First-principles data

NaSr2SiI [P4mm], +4.5% shear strain between [100] and [001] by vdW-DF-C09 -> frequency of the lowest Γ-point optical mode (negative values denote imaginary frequencies) 41.99 cm^-1
tetragonal PtNi₄Si₅ [P4/mmm] by PBEsol -> frequency of the lowest Γ-point optical mode (negative values denote imaginary frequencies) 24.36 cm^-1
monoclinic WZr₃Si₂Ge₂ [Pm] by SevenNet-0 (machine-learned potential) -> frequency of the lowest Γ-point optical mode (negative values denote imaginary frequencies) 67.82 cm^-1
TaS₂ (tantalum(IV) sulfide), nanosheet, in-plane ε_xx = ε_yy = -0.75% by PBEsol -> frequency of the lowest Γ-point optical mode (negative values denote imaginary frequencies) 229.5 cm^-1